Calculated properties

compound & space group & case & functional & remark & result \\
\hline
Ba$_{2}$Ti$_{6}$O$_{13}$ & #12 & yttrium substitutional on titanium (Y$_\text{Ti}$) (site 3 of 3), 1-in-12 replacement & DFT-PBEsol & - & density of states within about 0.4 eV of the Fermi level 0.293 states/eV per atom \\
Ti$_{2}$OF$_{5}$ & #44 & scandium substitutional on titanium (Sc$_\text{Ti}$), 1-in-8 replacement & DFT-PBEsol & - & density of states within about 0.4 eV of the Fermi level 0.381 states/eV per atom; spin polarisation near the Fermi level 57.86 %; net spin moment of the cell 2.963 μB; largest spin moment on one atom 0.406 μB \\
Cu3AgBi2O6 & P21/c & - & BEEF-vdW & - & density of states within about 0.4 eV of the Fermi level 0.430 states/eV per atom \\
ZrV4Mo & F-43m & - & DFT-r2SCAN & - & density of states within about 0.4 eV of the Fermi level 1.281 states/eV per atom \\
Mg$_{2}$NbRh$_{4}$In & #123 & - & DFT-r2SCAN & - & density of states within about 0.4 eV of the Fermi level 0.306 states/eV per atom \\
Hf$_{3}$Ge$_{2}$ & #127 & - & WC & - & density of states within about 0.4 eV of the Fermi level 0.667 states/eV per atom \\
Mo$_{3}$Ru & #223 & - & DFT-HSE06 & - & density of states within about 0.4 eV of the Fermi level 0.851 states/eV per atom \\
Y$_{2}$Ni$_{8}$SiGe & #71 & - & DFT (LDA) & - & density of states within about 0.4 eV of the Fermi level 0.660 states/eV per atom \\
CuAl3 & P-3m1 & - & DFT-PBEsol & - & density of states within about 0.4 eV of the Fermi level 0.365 states/eV per atom \\
SrScAs & P4/nmm & neutral Sc-on-As antisite, 48-atom cell & HISS & - & density of states within about 0.4 eV of the Fermi level 0.546 states/eV per atom \\
Zr2TaC2N & P3m1 & B substituting for C (next to 3 Ta and 3 Zr), 1 in 8 & HSE12 & - & density of states within about 0.4 eV of the Fermi level 0.192 states/eV per atom \\
Ag$_{4}$Pt$_{5}$ & #139 & - & DFT-r2SCAN & - & density of states within about 0.4 eV of the Fermi level 0.811 states/eV per atom; shear modulus (Hill average) 51.33 GPa; Young's modulus (Hill average) 140.5 GPa; elastic constant C11 273.2 GPa; elastic constant C12 113.2 GPa; elastic constant C13 151.0 GPa \\
Pd$_{5}$AuIn$_{3}$ & #193 & neutral palladium vacancy defect (Vac$_\text{Pd}$) (11-fold site), 36-site supercell & r²SCAN+SOC & - & density of states within about 0.4 eV of the Fermi level 0.342 states/eV per atom \\
NaLiBa2Nb4O12 & I4/mmm & - & MS0 & - & density of states within about 0.4 eV of the Fermi level 0.177 states/eV per atom \\
MgIn$_{7}$ & #225 & neutral native magnesium interstitial (Mg$_\text{i}$), 32-site supercell & DFT (LDA) & doubtful & density of states within about 0.4 eV of the Fermi level 0.473 states/eV per atom \\
SnMoO$_{4}$ & #109 & - & DFT-r2SCAN & not the ground state & density of states within about 0.4 eV of the Fermi level 0.157 states/eV per atom; spin polarisation near the Fermi level 99.38 %; largest spin moment on one atom 1.317 μB \\